According to DFT-PBE, InAl2GaO6 (R3) has an average volume per atom of 10.0 Å³ per atom.
According to WC, the (0001) surface of Ir2ZnSi2 (P-3m1) (16.5 Å film) has a D(E) averaged from about 0.2 eV below to about 0.2 eV above EF of 0.350 states/eV per atom.